Simulation summary

[PET-MAD-S 1.6 (machine-learned potential)] CsBrF₂ (R3̄m): ΔHf = -1.97 eV/atom
[BLYP+D3] Ag2CdZn3AlGaS8 (P1): ΔHf = -1.09 eV/atom
[WC] AgCaSi₃ (I4mm): ΔHf = -0.24 eV/atom
[GGA-PBEsol] CrAl2 (P6/mmm): ΔHf = 0.06 eV/atom
[r²SCAN] Sr₂Ba₄Te₅S (Cm): ΔHf = -2.12 eV/atom
[PET-OMat-S+D3(BJ) (machine-learned potential)] NbAg₃S₄ (P4̄3m): ΔHf = -0.44 eV/atom
[optB88-vdW] Ga₃Ru₂Ca (P6/mmm): ΔHf = -0.32 eV/atom
[GGA-PBEsol] PtRb₂C₂ (P3̄m1): ΔHf = -0.02 eV/atom
[SevenNet-l3i5 (machine-learned potential)] RuLi (P6̄m2): ΔHf = 0.12 eV/atom
[MS-B86bl] RuNbAs (F4̄3m): ΔHf = -0.53 eV/atom
[r²SCAN] Ta4WRu (P4/mmm): ΔHf = -0.25 eV/atom
[AM05] In₂NiPd (Fm3̄m) (remark: doubtful: it includes the strain energy of another functional's geometry): ΔHf = -0.26 eV/atom
[LDA] Sr4SSe3 (P4/mmm): ΔHf = -2.16 eV/atom
[PET-MAD-S 1.6 (machine-learned potential)] IrCdRbI₄Cl₂ (C2): ΔHf = -0.99 eV/atom
[HSE] Y₄GaInP₆ (Cm) (remark: doubtful: it includes the strain energy of another functional's geometry): ΔHf = -1.03 eV/atom
[r2SCAN+D4+SOC] ZnAgKS₂ (P2/c): ΔHf = -0.89 eV/atom
[PET-OMAD-S (machine-learned potential)] Au₅Ca (P6/mmm): ΔHf = -0.40 eV/atom
[HSE] GaPt₄Si (P4/mmm): ΔHf = -0.81 eV/atom
[OFR2] Zn₃AuPt₂ (P4/mmm): ΔHf = -0.44 eV/atom
[PET-MAD-S 1.6 (machine-learned potential)] Ti₂NbTaC₃ (R3m): ΔHf = -0.83 eV/atom
[r²SCAN] Sr₃SSe₂ (Immm): ΔHf = -2.40 eV/atom
[HSE] ScHf2N (Cmmm): ΔHf = -0.91 eV/atom
[r²SCAN] Hf4Ta2Nb2SiGe3 (C2): ΔHf = -0.68 eV/atom
[RPA@r2SCAN] ZnSnMg₂O₄ (Pmm2) (remark: doubtful: it includes the strain energy of another functional's geometry): ΔHf = -2.04 eV/atom